Crystal	Symmetry	Case	Theory	Remark	Result
HfSeTe	C2/m	2D slab, 3-layer slab	r2SCAN+D3(BJ)	-	ionization potential 5.0 eV
Co5Fe2Ge	Pbam	Al_Ge, 1/4 substitution	HSE06	doubtful: the cell isn't fully relaxed	ΔE_sub -1.1 eV